Task: estimate the PBE result for FeCoPt3PdNi2 (Pmm2, No. 25) (superlattice with 2/2 periodicity).
Answer: density of states within about 0.4 eV of the Fermi energy 1.176 states/eV per atom, DOS spin polarization near E_F -53.81 % and maximum local spin moment 3.140 μ_B

Task: estimate the PBE result for NbWS4 (P-6m2, No. 187) (remark: doubtful).
Answer: density of states within about 0.4 eV of the Fermi energy 0.360 states/eV per atom